Calculations on the gas-phase reaction HMe-amd → CH3NC(CH3)NCH2 + H2 (HMe-amd: N,N'-dimethylacetamidine) with transition-state theory on PBE0-D3(BJ) with Lindemann falloff (remark: the same calculation in ωB97M-V missed its lab check on main-group rates) yield a log10 of the rate constant in s⁻¹ (300 °C, in 100 Pa of N2) of -15.9.
Calculations on the reaction SiCl2OC(CH3)(CHC(CH3)(O))* → SiClOC(CH3)(CHC(CH3)(O))* + Cl* on Si-terminated MnP-type RhSi(011) (axes b < a < c) with harmonic transition-state theory on RPBE//rev-vdW-DF2 yield a log10 of the forward rate constant in s⁻¹ (200 °C) of 12.8, a log10 of the forward rate constant in s⁻¹ (300 °C) of 12.9, a log10 of the forward rate constant in s⁻¹ (400 °C) of 12.9 and a log10 of the backward rate constant in s⁻¹ (300 °C, per site at unit coverages) of 4.9.
With HSE06 (partly with r²SCAN force constants) + T-matrix and Boltzmann transport, we obtain for an Ag substitutional on In (Ag_In) in InP ([defect] = 1×10²⁰ cm⁻³, q = -2, ignoring scattering from mobile carriers) (remark: the same calculation in r2SCAN missed its lab check on dopants that give free carriers; the change in the bonds probably reaches beyond the atoms calculated) a mean phonon-defect scattering rate from the mass change alone (0.5 THz) of 0.00017 ns⁻¹, a mean phonon-defect scattering rate from the mass change alone (1 THz) of 0.0038 ns⁻¹, a mean phonon-defect scattering rate from the mass change alone (1.5 THz) of 0.038 ns⁻¹, a mean phonon-defect scattering rate from the mass change alone (2 THz) of 0.33 ns⁻¹ and a mean phonon-defect scattering rate from the mass change alone (3 THz) of 0.59 ns⁻¹.
With LAK on r²SCAN geometries, we obtain for C-substituted SiGe (F-43m, 3.12% C occupancy on the Si site, 7.3×10²⁰ cm⁻³) (ordered alloy supercell, periodic charge-neutral doping, pristine r2SCAN lattice constants, SOC not included) (remark: not checked against measurements) a shift of the valence band edge on doping (aligned at the host's cores) of -0.004 eV, a spectral weight kept by the valence band edge of 97 %, a share of the valence band edge on C of 1.4 %, a shift of the conduction band edge on doping (aligned at the host's cores) of -0.013 eV, a spectral weight kept by the conduction band edge of 91 % and a share of the conduction band edge on C of 3.3 %.
Calculations on an O atom (bonded to 3 In and 1 Ga; 2.35 Å from the defect) at interstitial H (charge -1; as H on metal; nearest metals In at 1.8 Å, Ga at 2.2 Å, Zn at 2.3 Å, In at 3.1 Å and In at 3.3 Å) in amorphous In-Ga-Zn oxide (In:Ga:Zn = 3:1:2) with DFT-r2SCAN (remark: such values missed their lab check; a learned potential made the glass; usually not the lowest form at this charge) yield a quadrupole coupling C_Q of ¹⁷O of -3.68 MHz and a field-gradient asymmetry η of 0.17.
With rev-vdW-DF2, we obtain for an adlayer of acac on Ni(111) (1.32 nm² cell, acac: acetylacetonate) (remark: not checked against measurements) a mean formation energy per adsorbate (0.8 per nm², against CH4(g), H2O(g) and H2(g)) of 4.17 eV, a mean formation energy per adsorbate (1.5 per nm², against CH4(g), H2O(g) and H2(g)) of 4.22 eV, a mean formation energy per adsorbate (2.3 per nm², against CH4(g), H2O(g) and H2(g)) of 4.33 eV, a mean formation energy per adsorbate (3.0 per nm², against CH4(g), H2O(g) and H2(g)) of 4.58 eV, a mean formation energy per adsorbate (3.8 per nm², against CH4(g), H2O(g) and H2(g)) of 4.87 eV and a mean formation energy per adsorbate (4.5 per nm², against CH4(g), H2O(g) and H2(g)) of 5.14 eV.
Calculations on a substitutional N impurity (N_Ge) in Ge (spin-polarized, total moment 1 μB at charge state 0 and 0 μB at charge state -1, not the lowest-energy structure but a metastable one at charge state 0) with HISS (remark: such values missed their lab check) yield a vertical emission energy if radiative (electron capture at charge 0) of 0.17 eV, a vertical photoionization energy (electron release from charge -1) of 0.89 eV, a vertical emission energy if radiative (hole capture at charge -1) of 0.18 eV and a vertical photoionization energy (hole release from charge 0) of 0.90 eV.
With HSE06 (partly with r²SCAN force constants) + T-matrix and Boltzmann transport, we obtain for La on B's site in BN (F-43m) (neutral, 1e20 defects/cm³) (remark: the same calculation in r2SCAN missed its lab check; from a small supercell, whose images affect the defect strongly) a mean phonon-defect scattering rate (3 THz) of 10 ns⁻¹, a mean phonon-defect scattering rate (4 THz) of 310 ns⁻¹, a mean phonon-defect scattering rate (6 THz) of 130 ns⁻¹, a mean phonon-defect scattering rate (8 THz) of 69 ns⁻¹, a mean phonon-defect scattering rate (12 THz) of 99 ns⁻¹ and a mean phonon-defect scattering rate (16 THz) of 140 ns⁻¹.
With scalar-relativistic MP2, we obtain for an isolated pair of neutral Ca and Sr atoms (lowest electronic state found, relative to the separate atoms) (remark: not checked against measurements) an interaction energy (0.9 Å apart) of 213.7 eV, an interaction energy (1 Å apart) of 142.8 eV, an interaction energy (1.1 Å apart) of 98.98 eV, an interaction energy (1.2 Å apart) of 69.54 eV, an interaction energy (1.3 Å apart) of 49.70 eV and an interaction energy (1.4 Å apart) of 35.82 eV.
With LAK + Boltzmann transport with a constant mean free path, we obtain for Mg2Ni3P (R-3m) (r2SCAN lattice parameters and atomic positions) (remark: the same calculation in r2SCAN missed its lab check; so anisotropic that a polycrystal's value can lie far from the mean) an apparent carrier density from the size of the mean Hall coefficient at 295 K of 1.74 ×10²² cm⁻³ and a Hall mobility at 295 K per nm of mean free path of 3.35 cm²/(V s).
With DFT (LDA), we obtain for TiO2 in its rutile form ((111) layer locked in plane to the RuO2 lattice, single-domain monoclinic Cm, parent rutile cell with b ≥ a, all lattice vectors held fixed, 0 K) (remark: the same calculation in r2SCAN+rVV10 missed its lab check; its symmetry isn't settled; undoped rutile TiO2 comes out much too soft) a permittivity between fields of ±1 MV/cm (normal to the film) of 316, a polarization induced by 1 MV/cm (normal to the film, in the stiffer sense) of 27.91 μC/cm² and an energy density stored at 1 MV/cm (normal to the film, in the stiffer sense) of 13.85 J/cm³.
With one-shot HSE06 on r²SCAN+rVV10 orbitals and geometries, we obtain for a free-standing ZrO2 slab (parent phase: monoclinic P21/c, orientation: (-111), cation layers: 6) (2 Zr of the second cation layer replaced by La, with 1 O vacancy, per 44 Å² cell, no adsorbates) (remark: the same calculation in r2SCAN+rVV10 missed its lab check) a segregation energy from the film's middle (negative if favorable) of -0.275 eV per La.
Calculations on dissociative electron ionisation of isolated SeO2Cl2 to SeO2Cl⁺ + Cl + 2e⁻ (cation rearranged) with PBE0-D3(BJ)//ωB97X-D3(BJ) (remark: not checked against measurements) yield a thermochemical threshold energy at 0 K of 11.84 eV.
Calculations on C-site Si near the boundary between SiO2 and polar-face 4H-SiC (6.4 Å beneath the SiO2-covered (0001) Si face of 4H-SiC, interface 1, site coordinated to 4 Si) with DFT-HSE06 (remark: one site in one model) yield a net spin moment (charge state 0) of 0.00 μB, a length of the Si atom's shortest bond, to Si (charge state 0) of 2.151 Å and an intrinsic atomic orbital (IAO) charge of the Si atom (charge state 0) of -0.25 e.
Calculations on V_O + 2 H near the a-Al2O3/a-InGaZn4O7 interface (depth in a-InGaZn4O7 = 6.4 Å, relative to interface 1) with DFT-HSE06 (remark: one site in one model; the passivant doesn't stay bonded at the defect; a nearby site is lower; a lower state of another sort isn't counted; includes a wider rearrangement of the stack; not checked against measurements) yield a binding energy (positive if bound) relative to 2 free H atoms (Fermi level at the CBM of amorphous InGaZn4O7) of 5.63 eV.
Calculations on the aqueous-phase reaction SiH2(OH)-Si(SiH3)(GeH3)2 + H2O (Si–Si cleavage, SiGe cluster model) (+3 explicit H2O, pure H2O, direct, no adduct) with ωB97M-V/SMD//B3LYP-D4 (remark: this method missed its lab check) yield an electronic energy of the reactant complex relative to the separated reactants of -39.9 kJ/mol, an electronic energy of the first transition state relative to the separated reactants (Si-O forms, Si-Si breaks and 2 H transfers) of 29.7 kJ/mol, an electronic energy of the intermediate relative to the separated reactants (with the bond broken and a new group on the center) of 0.8 kJ/mol, an electronic energy of the second transition state relative to the separated reactants (H transfer) of 9.1 kJ/mol and an electronic energy of the product complex relative to the separated reactants of -120.6 kJ/mol.
With rev-vdW-DF2//r²SCAN+rVV10, we obtain for the etch step (*Si)2SiF2 + HF(g) + NH3(g) → (*Si)SiF3 + *SiH + NH3(g) (HF breaking the Si-Si back bond, with NH3 as the proton's relay; once the site has reacted with 1 HF) on Si(111) with one H on each top Si atom (1.15 nm^2 surface supercell) (remark: r2SCAN+rVV10 missed its lab check on barriers) an activation barrier (from an intermediate) of 0.79 eV, a transition-state energy (relative to the separated reactants) of -0.19 eV, a reverse barrier (from the adsorbed products) of 1.06 eV and an overall barrier (largest rise from any state to a later one, desorption included) of 0.79 eV.
Calculations on Fe migration by the interstitial mechanism in HfZrO4 (Pc) (an ordered alloy, path: the lowest for long-range travel along one line, charge 0) with DFT-PBEsol (remark: a rival form or path lies close; the supercell may bias an open shell's anisotropy; not checked against measurements) yield a lowest principal value of the saddle's elastic dipole less the ground state's orientation average (positive if it expands the crystal) of -3.7 eV, a middle principal value of the saddle's elastic dipole less the ground state's orientation average (positive if it expands the crystal) of 0.6 eV and a highest principal value of the saddle's elastic dipole less the ground state's orientation average (positive if it expands the crystal) of 13.1 eV.
Calculations on the aqueous cleavage of the Si-N bond of Si(SiH3)(NH2)2-NHSiH3 (a cluster model of silicon-rich nitride) by HF (3 additional explicit water molecules, 1 M etchant, associative mechanism) with ωB97M-V/C-PCM//B3LYP-D4 (remark: this method missed its lab check; probably overstates the barrier, as another protonated group would leave first; ωB97M-V's Si-N barriers are far below those from measured etch rates) yield a Gibbs energy barrier at 25 °C (largest rise from the reactants or any minimum reached first) of 70.2 kJ/mol and a log10 of the Eyring rate per bond in s⁻¹ (25 °C, 1 mol/L of etchant) of 0.5.
With r²SCAN+rVV10, we obtain for PH3 adsorbed on bare θ-TaN(0001), ending in Ta (coverage 1.12 per nm², intact) (remark: partly dissociated, with a bond stretched by over 18%; the surface is metastable, as it has a lower form; at best metastable, as a reacted form is lower in r2SCAN+rVV10) a shortest bond from adsorbate P to surface Ta of 2.43 Å, a shortest bond from adsorbate H to surface Ta of 1.90 Å and a largest change in P-H bond length on adsorption of 0.279 Å.
With DFT-r2SCAN, we obtain for zinc-blende GeSi (modeled as an ordered crystal) an on-site force constant of Ge (in any direction) of 12.7 eV/Å².
With DLPNO-CCSD(T)/CBS//B3LYP-D4 plus ωB97M-V/SMD solvation, we obtain for the reaction H3PO4 + Ti(OH)3(OTiF3) → TiF3(OP(O)(OH)2) + Ti(OH)4 in aqueous solution (1 M undissociated species in pure water, implicit solvent only) (remark: checked against only a few measurements) a Gibbs energy of reaction at 25 °C of 33.1 kJ/mol.
Calculations on gaseous SiI4 (name: silicon tetraiodide) with ωB97M-V without VV10//ωB97X-D3(BJ) (remark: not checked against measurements) yield a mean static electronic polarizability of 24.4 Å³.
With optB88-vdW//rev-vdW-DF2, we obtain for CH3CH2OH adsorbed on Ir(111) already carrying 11.6 F adatoms per square nanometre (cell cross-section 1.03 nm^2) (remark: the same calculation in rev-vdW-DF2 missed its lab check on clean surfaces) an adsorption energy (negative if bound) of -2.25 eV and a change in adsorption energy from the clean surface (positive if weaker) of -1.42 eV.